Calculations on In4BAs5 (Imm2) with SG4 yield an average volume per atom of 25 Å^3/atom.
Calculations on CsAlSi (P63/mmc) with r²SCAN+D3(BJ) yield an average volume per atom of 32 Å^3/atom.